compound	space group	case	functional	tensile surface stress averaged over directions [N/m]
Pd₅La₃Si(011)	Imma, No. 74	outermost layer half a layer of Pd, subsurface LaPd₂	r2SCAN	0.6
BeZn₂O₃(100)	Imm2, No. 44	outermost layer BeZn2O3, subsurface BeZn2O3	r2SCAN	-0.5
Ba4InP4	P42/nmc	(110) surface, ending in 2 Ba over 2 P	r2SCAN+rVV10	0.8
OsLa₆I₁₀(011)	P1̄, No. 2	outermost layer I, subsurface I (out of LaI), I, La (out of LaI), La and La	r2SCAN+rVV10	0.0
SO₃(100)	P2₁/c, No. 14	outermost layer half a layer of O, subsurface half a layer of S, half a layer of O, half a layer of S, half a layer of O and 2 O	r2SCAN+rVV10	0.0
AgTlS(101)	Pnma, No. 62	outermost layer Ag, subsurface Tl₂S	r2SCAN	-0.3
RhNb(001)	Pmma, No. 51	outermost layer Rh, subsurface Nb	r2SCAN	2.3
TaNb4C5	Immm	(105) surface, ending in TaNb4C5 over TaNb4C5	r2SCAN	4.2
wurtzite MgTe(213̄0)	-	outermost layer MgTe, subsurface MgTe	r2SCAN+rVV10	0.2
Sc₄C(101̄1)	P3̄m1, No. 164	outermost layer Sc, subsurface Sc and C	r2SCAN	1.5
OsY₆I₁₀(001)	P1̄, No. 2	outermost layer I, subsurface I and I	r2SCAN+rVV10	0.0
BaS	Pm-3m	(211) surface, ending in half a plane of BaS over BaS	r2SCAN+rVV10	2.1
Ba3Al2Si2	Immm	(011) surface, ending in half a plane of Ba over Ba and Si	r2SCAN	0.8
Pd₂RuTa(111)	P4/mmm, No. 123	outermost layer Pd2RuTa, subsurface Pd2RuTa	r2SCAN	2.0
Pd₂LaGe(101)	Pnma, No. 62	outermost layer La, subsurface La and Ge	r2SCAN	1.2
NiLaPN(101)	P4/nmm, No. 129	outermost layer La, subsurface Ni	r2SCAN	0.4